Within r²SCAN, CaNiPdAl5 (Imm2) is found to have a volume of 17 Å³/atom.
VNi2Pt5 (Pbam) was studied in r²SCAN, where its sizes of spin moments (with spin-orbit coupling, V) equals 0.99 μB, its sizes of spin moments (with spin-orbit coupling, Ni) equals 0.66 μB, its sizes of spin moments (with spin-orbit coupling, Pt) equals 0.13 μB and its net spin moment (with spin-orbit coupling) equals 0.70 μB per formula unit.
V4O7F5 (P1) was studied in r2SCAN+U, where its hole mass (at 3° from b) equals 26 m_e and its hole mass (at 4° from [10−1]) equals 45 m_e.
Y4P2Se (R-3m) was studied in r2SCAN+rVV10, where its shear modulus equals 41.7 GPa, its Young's modulus equals 105 GPa, its Poisson ratio equals 0.26, its density equals 4.68 g/cm³, its hydrostatic bulk modulus equals 71.9 GPa and its universal anisotropy index equals 0.67.
Within r²SCAN, SrAlGe3 (I4mm) (remark: metallic, and in good metals electrons carry most of the heat) is found to have a bulk over shear modulus of 2.85, a longitudinal sound speed of 4.30 km/s, a transverse sound speed of 2.10 km/s, a mean sound speed of 2.36 km/s, a Debye temperature of 250 K and a minimum lattice thermal conductivity of 0.60 W/(m K).
ErPtIn (P-62m) was studied in r²SCAN, where its elastic constant (C11) equals 165 GPa, its elastic constant (C12) equals 99.6 GPa, its elastic constant (C13) equals 97.9 GPa, its elastic constant (C33) equals 126 GPa and its elastic constant (C44) equals 53.9 GPa.
Within r2SCAN+rVV10, Ba2IrAuN (P4/mmm) is found to have a volume of 25 Å³/atom.
NiNb4Se8 (P6_3/mmc) was studied in r²SCAN, where its states at the Fermi level equals 0.32 per eV per atom.
C14H14Cl2CuN2O2 (P-1) was studied in r2SCAN+rVV10, where its electron mass (at 13° from c) equals 26 m_e.
ErAlGe (Cmcm) was studied in r²SCAN, where its permittivity at 633 nm (ε1) equals 3.1 and its permittivity at 633 nm (ε2) equals 25.
Hf2Co3Zn2 (C2/m) was studied in r²SCAN, where its plasma frequency equals 3.11 eV, its rms Fermi velocity equals 4.67 ×10⁵ m/s, its resistivity times mean free path equals 27.3 ×10⁻¹⁶ Ω m², its lowest plasma frequency equals 2.85 eV, its highest plasma frequency equals 3.39 eV and its resistivity times mean free path along best axis equals 24.3 ×10⁻¹⁶ Ω m².
CoAl2Cr3S8 (R3m) was studied in r²SCAN, where its mean Bader basin volume (Co) equals 13.8 Å³, its mean Bader basin volume (Al) equals 5.1 Å³, its mean Bader basin volume (Cr) equals 9.6 Å³ and its mean Bader basin volume (S) equals 24.1 Å³.